Calculations on (001)-oriented polar orthorhombic Hf0.5Zr0.5O2 (space group Pca2_1) between short-circuited nitrogen-terminated TiN(111) electrodes (10 cation planes thick, ordered alloy, rock-salt TiN strained to fit the film, abrupt single-domain model, polarization counted from cubic fluorite, at the interface that the polarization points toward) with r2SCAN+rVV10 (remark: not checked against measurements; an electrode reconstructed; the film reconstructed here) yield a distance from the film's outermost cations to the electrode's first plane of 2.15 Å, a buckling of the electrode's first plane of 0.13 Å, a Bader charge of the nearer half of the electrode of -3.32 e/nm², a mean Bader charge of the film's outermost O of -1.26 e and a greatest height of the film's O beyond its outermost cations of 0.55 Å. Calculations on Rh on Ge's site in rutile GeO2 (P42/mnm) (net spin 1 μB at charge 0 and 0 μB at charge -1) with HISS (remark: such values missed their lab check) yield a vertical emission energy if radiative (electron capture at charge 0) of 1.96 eV, a vertical photoionization energy (electron release from charge -1) of 3.57 eV, a vertical emission energy if radiative (hole capture at charge -1) of 1.47 eV and a vertical photoionization energy (hole release from charge 0) of 3.07 eV. With DFT (LDA), we obtain for polar orthorhombic (Pca21) HfO2 with Sr on 6.25% of the cation sites and Nb on 12.5% of the cation sites (stress-free, one quasi-random Hf26Nb4Sr2O64 cell) (remark: not checked against measurements) a lattice constant a of 5.192 Å, a lattice constant b of 4.992 Å and a lattice constant c of 5.042 Å. With DFT (PBEsol), we obtain for Dy-doped rutile TiO2 with 1 Dy replacing Ti and 1 interstitial H per 16 formula units (most stable configuration found, cell and ions fully relaxed, P1 symmetry, ideal rutile axes (a ≤ b)) (remark: the same calculation in r2SCAN+rVV10 missed its lab check; the rutile cell can't hold a distortion that may lower it; the cell is polar, so this may be a frozen ferroelectric's response; undoped rutile TiO2 comes out much too soft) a soft-mode frequency along a of 36 cm-1, a soft-mode frequency along b of 47 cm-1, a soft-mode frequency along c of 64 cm-1, a soft-mode share of the ionic permittivity along a of 0.16, a soft-mode share of the ionic permittivity along b of 0.37 and a soft-mode share of the ionic permittivity along c of 0.30. With r2SCAN+rVV10, we obtain for N/F anion-codoped Pca21 ZrO2, N on 3.12% and F on 3.12% of the anion sublattice (uniform P → −P switching, O through the cation planes via Pbcm, unstressed Zr32O60N2F2 cell) (remark: not checked against measurements) a switching barrier of 132.5 meV per formula unit, an energy of the reversed state relative to the start, with the dopants left in place of 8.6 meV per formula unit and a spontaneous polarization (half the charge switched along c) of 65.0 μC/cm². With hybrid DFT (HSE06), we obtain for diffusion of the Ca_Mg-V_Mg complex in rock-salt MgO (path: the lowest for long-range travel, charge -2) (remark: not checked against measurements) a migration barrier of 2.32 eV, a migration volume (positive if pressure raises the barrier) of 3.0 Å³, a slope of the migration barrier with tensile biaxial strain in the (001) plane (minimum over orientations) of -152 meV/%, a slope of the migration barrier with tensile biaxial strain in the (001) plane (maximum over orientations) of 12 meV/%, a slope of the migration barrier with tensile strain under uniaxial stress along [110] (minimum over orientations) of -212 meV/% and a slope of the migration barrier with tensile strain under uniaxial stress along [110] (maximum over orientations) of 66 meV/%. With PBEsol on r2SCAN geometries, we obtain for one impact of a neutral 25 eV N atom on reconstructed adsorbate-free β-Si3N4(0001) (incident along the normal, aimed at a point 0.1 Å from the highest Si atom, on a line that passes 0.10 Å from Si 0.6 Å below the top and 1.66 Å from N at the top, slab at 0 K, at the moment of the greatest force on the projectile) (remark: not checked against measurements; one trajectory, not a mean) a potential energy (relative to the slab at rest and the projectile far away) of 16.43 eV. Calculations on grain boundary diffusion of C along the Σ5 (210)[001] symmetric tilt grain boundary in fcc Ag with DFT (r2SCAN) (remark: this method missed its lab check) yield a migration barrier of the interstitial C (along [001]) of 0.31 eV and a migration barrier of the interstitial C (along [1-20]) of 0.41 eV. Calculations on an In atom (bonded to 6 O; 3.60 Å from the defect) at an O vacancy holding two H (charge 0; as two H on metals; the missing O was bonded to 3 In and 1 Ga; nearest metals Ga at 1.9 Å, In at 2.3 Å, In at 2.4 Å, In at 2.8 Å and Zn at 3.3 Å) in amorphous InGaZnO4 with a low mass density of 5.53 g cm⁻³ with HSE06 on r2SCAN geometries (remark: such values missed their lab check, which had only other elements; a learned potential made the glass; includes a lasting rearrangement of the glass; the sign means little, as η is near 1) yield a quadrupole coupling C_Q of ¹¹⁵In of 228 MHz. Calculations on a pair made of an Al substitutional on In and a Mg substitutional on In (Al_In–Mg_In) in bixbyite In2O3 (charge 0, spin 1/2, on the In site with 6 O at a mean 2.18 Å and the In site with 6 O at a mean 2.19 Å, about C1 symmetry, nucleus: In with 6 O at 2.13 to 2.35 Å, 2.35 Å from the atom with the most spin) with PBEsol on HSE06 geometries (remark: a lower, rearranged state exists) yield a quadrupole coupling eQVzz/h of ¹¹⁵In of 167 MHz and a net spin on the atom (in its Voronoi cell) of -0.004 electrons. With DFT (PBEsol), we obtain for the band of the scissor of CH2 bonded to C and S (one mode per cell) at the reacting site after the step EtSH → SEt* + H* (EtSH dissociates at a bond to H) on pristine Co(0001) (cell area 0.8 nm²) (remark: not checked against measurements; the product may have lower forms) an infrared intensity (per cell, field normal to the surface) of 0.9 km/mol. With hybrid DFT (HSE06), we obtain for HfO2:(Sc,V) in the polar Pca2₁ phase, on 3.12% and 3.12% of cation sites respectively (zero stress, single Hf30ScVO64 SQS, single domain, axis 1 ∥ long axis, axis 3 ∥ P (fluorite reference)) (remark: not checked against measurements) an elastic constant C44 of 90 GPa, an elastic constant C55 of 73 GPa and an elastic constant C66 of 118 GPa. Calculations on interstitial Si near the interface of Si4O5N2 on Si(001) (1.6 Å into Si from interface 1, 5 Si bonds at q = +2, 4 Si bonds at q = -1) with HISS (remark: one site in one model; the defect moves or rebonds away from this site; its depth differs with its charge; the same calculation in HSE06 missed its lab check) yield a transition level above valence band of Si (+2/+1) of 0.09 eV. With rev-vdW-DF2, we obtain for the band of the skeletal bend at CH bonded to two C and two Ta (mixed with the skeletal bend at Ta bonded to two C and 10 Ta; the higher in wavenumber of 2 such; one mode per cell) at the reacting site after the step RuCp2 → Ru(C5H5)* + C5H5* on bare Ta(110) (1.2 nm² cell) (remark: such values missed their lab check in r2SCAN+rVV10; the product may have lower forms) a harmonic wavenumber of 666 cm-1. Calculations on the reaction PH3(g) → PH2* + H* (dissociative adsorption; PH2 goes to the Ga atom and H to the N atom) at two bonded surface atoms (bare Ga and bare N) on clean GaN(10-10) (1.32 nm² cell) with r2SCAN+rVV10 (remark: this method missed its lab check on barriers) yield an activation barrier (from the adsorbed state) of 0.85 eV, a transition-state energy (relative to the separated reactants) of -0.19 eV and a reverse barrier of 2.19 eV. Calculations on an O atom (bonded to 1 Ga and 3 Zn; 3.56 Å from the defect) at interstitial H (charge +1; as a hydroxyl; nearest metals Zn at 2.4 Å, Zn at 2.6 Å, Zn at 3.1 Å, Ga at 3.1 Å and Zn at 3.1 Å) in amorphous gallium-zinc oxide (1:5 Ga:Zn) with LAK on r2SCAN geometries (remark: such values missed their lab check; a learned potential made the glass) yield a quadrupole coupling C_Q of ¹⁷O of 2.66 MHz. Calculations on the band of the symmetric C-H stretch of CH3 bonded to C (one mode per cell) at the reacting site after the step O-MoCl4* + BEt3 → O-MoEtCl3* + BEt2Cl (earlier: MoCl5 binds at O-H and loses Cl as HCl) on alpha-cristobalite SiO2 (101) surface carrying 4.9 × 10¹⁴ single silanols/cm² (cell area 1.6 nm²) with r2SCAN+rVV10 (remark: not checked against measurements; the product may have lower forms) yield an infrared intensity (per cell, field normal to the surface) of 0.2 km/mol. Calculations on an In-on-P antisite defect (In_P) in ZB InP (net spin moment: 2 μB for charge +2, 3 μB for charge +1) with hybrid DFT (HSE06) (remark: the spin is unsure; from an extrapolated curve; such barriers missed their lab check, and real ones can be far lower) yield a classical capture barrier from the configuration-coordinate curves (electron capture at charge +2) of 0.16 eV. With DFT (r2SCAN), we obtain for an O atom (bonded to 3 In and 1 Zn; 3.67 Å from the defect) at an O vacancy (charge +2; the missing O was bonded to 2 In and 2 Zn; nearest metals Zn at 2.4 Å, In at 2.5 Å, Zn at 2.7 Å, In at 2.8 Å and Zn at 2.9 Å) in amorphous indium-zinc oxide (1:1 In:Zn) (remark: such values missed their lab check; a learned potential made the glass) a quadrupole coupling C_Q of ¹⁷O of -2.19 MHz and a field-gradient asymmetry η of 0.77. With r2SCAN on HSE06 geometries, we obtain for a pair made of an Y substitutional on Hf and an Y substitutional on Hf (Y_Hf–Y_Hf) in monoclinic HfO2 (-1 charge state, S = 1/2, symmetry close to C1) (remark: a lower, rearranged state exists) a net spin on all the Hf atoms of -0.03 electrons, a net spin on all the O atoms of 1.04 electrons and a net spin on all the Y atoms of -0.01 electrons. Calculations on vanadium (V, which isn't a vacancy) on Si's site next to interstitial H in 4H-SiC (P63mc) (4H polytype, charge -2, spin 1, on the quasi-cubic site of Si, about Cs symmetry, nucleus: H with 1 V at 1.70 Å and 3 Si at 1.86 to 1.87 Å, part of the defect, 1.7 Å from the atom with the most spin) with hybrid DFT (HSE06) yield an isotropic ¹H hyperfine coupling a of -19.5 MHz, an axial ¹H hyperfine coupling b (A∥ = a + 2b) of 14.0 MHz, a net spin on the atom (in its Voronoi cell) of 0.056 electrons, a net s spin on the atom (in its PAW sphere) of -0.010 electrons and a net p spin on the atom (in its PAW sphere) of 0.002 electrons. With r2SCAN+rVV10//rev-vdW-DF2, we obtain for SiH3Cl adsorbate on tetragonal MoSi2(112) (Si termination) precovered with N(CH3)2 at 4.0 nm⁻² (surface cell area 1.24 nm²) (remark: the same calculation in rev-vdW-DF2 missed its lab check on clean surfaces) an adsorption energy (negative if bound) of -0.33 eV and a change in adsorption energy from the clean surface (positive if weaker) of 0.01 eV. Calculations on a T-phase (P4mm) BaTiO3 (001) layer between two grounded Pt (001) contacts (17 cation planes, terminated by TiO2, fcc Pt lattice-matched to the film, abrupt interfaces, single-domain polarization, all outermost cations at the top interface substituted by Sn, upward polarization (toward the top)) with LDA on r2SCAN+rVV10 geometries (remark: not checked against measurements) yield an out-of-plane electric field in the film (negative if it opposes the polarization) of 2.9 MV/cm. With r2SCAN + transition-state theory, we obtain for interstitial H in amorphous In-Ga-Zn oxide (In:Ga:Zn = 1:1:2) (162-atom sample no. 3) (remark: a learned potential made the glass; the activation energy is too high, to judge by measurements) a log10 of the diffusivity's Arrhenius prefactor in cm²/s (charge +1, 100 to 400 °C) of -1.4. With rev-vdW-DF2, we obtain for CH3CH(CH3)OH on Cl-precovered Ir(111) (7.8 Cl/nm²) (surface cell area 1.03 nm²) (remark: this method missed its lab check on clean surfaces; the layer rearranges into a higher form than its reference, and a lower one may exist; the search may have missed a lower arrangement of the layer) an adsorption energy (negative if bound) of -0.50 eV and a change in adsorption energy from the clean surface (positive if weaker) of 0.36 eV. With rev-vdW-DF2, we obtain for the reaction Ru(hfac)2(CO)2* → Ru(hfac)2(CO)* + CO* on Ru(0001) precovered with 12.6 Si per nm² (1.59 nm² cell, hfac: hexafluoroacetylacetonate) (remark: this method missed its lab check on clean surfaces' barriers; the layer has a lower arrangement that the search missed; the surface itself rearranges; the search may have missed a lower arrangement of the layer; it binds differently on the clean surface) an energy of the transition state less that on the clean surface, both relative to the gas of 2.83 eV. Calculations on a Zn atom (bonded to 4 O; 3.36 Å from the defect) at an O vacancy (charge +2; the missing O was bonded to 2 Ga and 2 Zn; nearest metals Zn at 2.1 Å, Ga at 2.2 Å, Ga at 2.5 Å, Zn at 2.6 Å and Zn at 3.1 Å) in amorphous gallium-zinc oxide (1:2 Ga:Zn) with LAK on r2SCAN geometries (remark: such values missed their lab check; a learned potential made the glass; includes a lasting rearrangement of the glass) yield a quadrupole coupling C_Q of ⁶⁷Zn of 33.6 MHz. With rev-vdW-DF2, we obtain for an ordered monolayer of the thiol C11H24OS (R-SH → RS* + ½ H2, R = 11-hydroxyundecyl) on clean aluminum (111) surface (molecular coverage 4.84 nm⁻², 1 per periodic cell) (remark: not checked against measurements; a thicker slab binds a little more weakly) a reaction energy per molecule (from the uncoated surface and the gas, negative if favourable) of -2.09 eV and a reaction energy per area (from the uncoated surface and the gas, negative if favourable) of -10.1 eV/nm². Calculations on a pair made of a C substitutional on B and a Mg substitutional on B (C_B–Mg_B) in hexagonal BN (at the measured lattice, charge +1, spin 1/2, about C1 symmetry, nucleus: N with 3 B at 1.44 to 1.45 Å, 2.41 Å from the atom with the most spin) with DD-PBE0 on HSE06 geometries yield an isotropic ¹⁴N hyperfine coupling a of 6.97 MHz, an axial ¹⁴N hyperfine coupling b (A∥ = a + 2b) of 2.22 MHz, a quadrupole coupling eQVzz/h of ¹⁴N of 0.20 MHz and a net spin on the atom (in its Voronoi cell) of 0.035 electrons. With transition-state theory with Eckart tunneling on r2SCAN-D4//ωB97X-D3(BJ), we obtain for CpNiNO + HCOOH → Ni(HCOO)(NO) + CpH (gas phase) (remark: the same calculation in ωB97M-V missed its lab check on rates; spin-contaminated; part of the path wasn't followed, so the barrier may be higher) a log10 of the rate constant in cm³ molecule⁻¹ s⁻¹ (100 °C, high-pressure limit) of -25.2, a log10 of the rate constant in cm³ molecule⁻¹ s⁻¹ (200 °C, high-pressure limit) of -22.7, a log10 of the rate constant in cm³ molecule⁻¹ s⁻¹ (300 °C, high-pressure limit) of -20.9 and a log10 of the rate constant in cm³ molecule⁻¹ s⁻¹ (400 °C, high-pressure limit) of -19.7. With rev-vdW-DF2, we obtain for the dissociation of Al(CH3)2Cl* into Al(CH3)2* and Cl* on the Al-terminated θ-CuAl2(001) surface precovered with 6.8 I atoms/nm² (surface cell area 1.46 nm²) (remark: this method missed its lab check on clean surfaces' barriers; the saddle has no imaginary mode on a rigid slab; the surface itself rearranges; it binds differently on the clean surface) an energy of the transition state less that on the clean surface, both relative to the gas of 1.06 eV. Calculations on an O atom (bonded to 1 Ga and 2 Zn; 2.92 Å from the defect) at interstitial H (charge +1; as a hydroxyl; nearest metals Zn at 2.4 Å, Zn at 2.5 Å, Zn at 2.5 Å, Ga at 3.0 Å and Zn at 3.0 Å) in amorphous gallium-zinc oxide (1:1 Ga:Zn) with DFT (r2SCAN) (remark: such values missed their lab check; a learned potential made the glass) yield a quadrupole coupling C_Q of ¹⁷O of 4.96 MHz and a field-gradient asymmetry η of 0.60.